Simulation summary

1. amorphous HfO2 with 6.7 F per nm², reaction F* + Hf(NEtMe)4 → NEtMe* + HfF(NEtMe)3 (Hf(NEtMe)4 = tetrakis(ethylmethylamido)hafnium), 1.19 nm² cell: ωB97M-V//r2SCAN+rVV10 (remark: r2SCAN+rVV10 missed its lab check on barriers; a higher saddle may lie on the way; crowded by its periodic images; one patch of a glass that a learned potential made; the slab has a lower form) energy barrier with respect to the adsorbed state 0.59 eV, TS energy relative to separated reactants -2.44 eV
2. clean Ru(0001), tricarbonyl(trimethylenemethane)ruthenium adsorbed on a full inhibitor layer of butylsilane (bound by SiH3(nBu) → SiC4H10* + H2; 6.3 per nm²), less one molecule per cell,, 1.57 nm² of surface per supercell: r2SCAN+rVV10 (remark: the reference layer relaxed to a lower form) minimum C(molecule)–H(inhibitor) distance 2.68 Å, precursor Ru height relative to the top of the undisturbed layer (highest heavy atom) 2.9 Å, net molecular charge in the adsorbed state (Bader partitioning) -0.01 e
3. clean W(110), reaction [C5H14NSi]* + Si(OH)(OtBu)3 → OH* + [C5H14NSi]Si(OtBu)3* (Si(OH)(OtBu)3 = tris(tert-butoxy)(hydroxy)silane) at a full inhibitor layer of (dimethylamino)trimethylsilane (bound by SiMe3(NMe2) → SiC5H14N* + ½ H2; 2.0 per nm²), less one molecule per cell,, surface cell area 1.48 nm², p = 10 Pa: transition-state theory on optB88-vdW//r2SCAN+rVV10 (remark: not checked against measurements; from a constrained structure, not a true saddle; with estimated vibrations) base-10 logarithm of the unimolecular rate constant from the adsorbed state in s⁻¹ at 250 °C -24.0
4. a-SiO2 slab with 4.1 surface OH per nm², reaction Si(OH)(OtBu)3 → C12H27O4Si* + H* (by O-H scission, and then H2O leaves to the gas; Si(OH)(OtBu)3 = tris(tert-butoxy)(hydroxy)silane) at a full inhibitor layer of (dimethylamino)trimethylsilane (bound by SiMe3(NMe2) + H* → SiC3H9* + C2H7N; 2.8 per nm²), 1.45 nm² of surface per supercell: r2SCAN+rVV10 (remark: an unconfirmed saddle; one patch of a glass that a learned potential made; the slab has a lower form) smaller reactive H-O separation at the transition state 0.96 Å, longer of the two H-O distances involved in the reaction at the transition state 2.39 Å, smaller reactive O-Si separation at the transition state 1.66 Å, longer of the two O-Si distances involved in the reaction at the transition state 2.74 Å
5. bare TiN(100), full inhibitor layer of CF3C2H4SH (bound by CF3C2H4SH → C3H4SF3* + ½ H2), 1.78 nm² cell, 5.6 molecules per nm²: rev-vdW-DF2//r2SCAN+rVV10 (remark: r2SCAN+rVV10 missed its lab check on layers' densities and losses; its electronic state is in doubt; the full layer is bonded otherwise than a lone molecule) average reaction energy per molecule -1.18 eV
6. clean Cu(111), HfCl4 adsorbed on a full inhibitor layer of FC6H4NH2 (bound by FC6H4NH2 → C6H5NF* + ½ H2; 5.4 per nm²), 1.48 nm² of surface per supercell: r2SCAN+rVV10 (remark: not checked against measurements) molecular E_ads, negative for exothermic adsorption -0.47 eV
7. bare Mo(110), reaction Ru(tmm)(CO)3 → C7H5O3Ru* + H* (by C-H scission; Ru(tmm)(CO)3 = tricarbonyl(trimethylenemethane)ruthenium) at a full inhibitor layer of acetic acid (bound by AcOH → C2H3O* + O* + ½ H2; 3.9 per nm²), less one molecule per cell,, 1.54 nm² cell, gas at 10 Pa: transition-state theory on rev-vdW-DF2//r2SCAN+rVV10 (remark: not checked against measurements; assumes that the H is carried off; no path to this product was searched; with estimated vibrations) base-10 logarithm of the per-site net rate in s⁻¹ at 150 °C, assuming no competing reactions -6.9, base-10 logarithm of the per-site net rate in s⁻¹ at 250 °C, assuming no competing reactions -6.2, base-10 logarithm of the per-site net rate in s⁻¹ at 350 °C, assuming no competing reactions -5.6
8. 2×1-reconstructed Si(100) with both atoms of each dimer terminated by one Cl apiece, reaction Mo(PhEt)2 → Mo(PhEt)* + PhEt (Mo(PhEt)2 = bis(ethylbenzene)molybdenum), surface cell area 1.18 nm², p = 10 Pa: transition-state theory on optB88-vdW//r2SCAN+rVV10 (remark: r2SCAN+rVV10 missed its lab check on sticking probabilities; a lower path may exist; an electron probably moves on adsorption; from a constrained structure, not a true saddle; its electronic state is in doubt; with estimated vibrations) activation energy of the reaction from the adsorbed state, from the local Arrhenius slope at 250 °C 2.11 eV, base-10 logarithm of the unimolecular rate constant from the adsorbed state in s⁻¹ at 250 °C -9.3
9. bare W(110) versus amorphous Si3N4 with 4.3 NH2 and 4.3 NH per nm², initial uptake of triisobutylaluminium with no inhibitor, precursor at 10 Pa: transition-state theory on r2SCAN+rVV10 (no better than guessing on published processes) (remark: this method missed its lab check on sticking probabilities; first steps on ideal surfaces, not a film's selectivity; one patch of a glass that a learned potential made; the slab has a lower form; this approach missed its lab check on selectivity; uptake on Si3N4 is rough; uptake on W(110) may be too high) log10 of the uptake rate ratio of W(110) to Si3N4 at 150 °C 0.0, log10 of the uptake rate ratio of W(110) to Si3N4 at 350 °C 2.6
10. amorphous Si3N4 with 4.3 NH2 and 4.3 NH per nm², carrying the product of RuCpEt(CO)2 → RuC9H10O2* (with new covalent bonds), reaction Ru(C5H5)Et(CO)2* + H2 → RuHEt(CO)2* + CpH, 1.16 nm² of surface per supercell: r2SCAN+rVV10 (remark: not checked against measurements; its edge-sharing tetrahedra may be unusually reactive; one patch of a glass that a learned potential made; the reference surface relaxed to a lower form; the slab has a lower form) energy barrier with respect to the adsorbed state 1.74 eV, TS energy relative to separated reactants 1.66 eV, reaction energy from the separated reactants to the adsorbed products 1.15 eV, reaction energy from the separated reactants to the separated products 1.92 eV, energy required to desorb the gaseous product 0.77 eV
11. bare Ru(0001) versus α-cristobalite SiO2(101) with 4.9 Si-H per nm², initial uptake of RuO4 with no inhibitor, precursor supplied at 10 Pa: transition-state theory on r2SCAN+rVV10 (no better than guessing on published processes) (remark: this method missed its lab check on sticking probabilities; first steps on ideal surfaces, not a film's selectivity; this approach missed its lab check on selectivity; uptake on H-terminated cristobalite may be too low; uptake on Ru(0001) may be too high) log10 of the uptake rate on Ru(0001) over that on H-terminated cristobalite (150 °C) 5.1, log10 of the uptake rate on Ru(0001) over that on H-terminated cristobalite (250 °C) 4.8, log10 of the uptake rate on Ru(0001) over that on H-terminated cristobalite (350 °C) 4.5
12. amorphous MoO3 slab with a surface OH density of 4.1 per nm², modeling the native oxide on molybdenum, reaction Ru(EtCp)2 → C14H17Ru* + H* (by C-H scission; Ru(EtCp)2 = bis(ethylcyclopentadienyl)ruthenium) at a full inhibitor layer of pyridine (bound by pyridine → C5H4N* + H*; 2.0 per nm²), less one molecule per cell,, surface cell area 1.46 nm², p = 10 Pa: transition-state theory on HSE06-D3(BJ)//r2SCAN+rVV10 (remark: not checked against measurements; an unconfirmed saddle; its electronic state is in doubt; one patch of a glass that a learned potential made; the product can fall back, so it assumes a further step that takes 1 s; with estimated vibrations) base-10 logarithm of the per-site net rate in s⁻¹ at 150 °C, assuming no competing reactions -25.3, base-10 logarithm of the per-site net rate in s⁻¹ at 250 °C, assuming no competing reactions -23.1, base-10 logarithm of the per-site net rate in s⁻¹ at 350 °C, assuming no competing reactions -21.6
13. native-oxide model for ruthenium consisting of a disordered RuO2 layer on Ru(0001) with 3.8 OH per square nanometre, bis(ethylcyclopentadienyl)ruthenium adsorbed on a full inhibitor layer of butanethiol (bound by BuSH + OH* → C4H9S* + H2O; 3.8 per nm²), less one molecule per cell,, 1.57 nm² of surface per supercell: r2SCAN+rVV10 (remark: one patch of a glass that a learned potential made; the reference layer relaxed to a lower form) shortest H(molecule)–H(inhibitor) distance 2.05 Å, precursor Ru height relative to the top of the undisturbed layer (highest heavy atom) 0.2 Å, net molecular charge in the adsorbed state (Bader partitioning) 0.02 e